Calculated properties

PET-OMat-S (machine-learned potential) gives PbSi6C7 (space group I-4m2) an average volume per atom of 11.4 Å³/atom.
PBEsol gives AgCuCr2O4 (space group C2/m) (remark: doubtful) an electron effective mass of 0.65 mₑ.